- ScCo₃C (space group Pm-3m): r²SCAN (remark: without LO-TO splitting) top optical phonon 614 cm⁻¹
- CuMg₁₄NiO₁₆ (space group P4/mmm): r²SCAN+U (remark: without LO-TO splitting) top optical phonon 626 cm⁻¹
- NiTi₂O₅ (space group Cmcm): r²SCAN+U (remark: without LO-TO splitting) top optical phonon 790 cm⁻¹
- SrCaAl4O8 (space group Imm2): r²SCAN (remark: without LO-TO splitting) top optical phonon 916 cm⁻¹
- layered monoclinic germanium(IV) sulfide: r²SCAN+rVV10 (remark: without LO-TO splitting) top optical phonon 455 cm⁻¹
- C₃H₃KO₃ (potassium pyruvate) (space group P2₁/c): r²SCAN+rVV10 (remark: without LO-TO splitting) top optical phonon 3134 cm⁻¹
- AgRhF5 (space group C2/c): PBEsol+U (remark: without LO-TO splitting) top optical phonon 619 cm⁻¹
- La2Te4SeS (space group Amm2): r²SCAN+rVV10 (remark: without LO-TO splitting) top optical phonon 229 cm⁻¹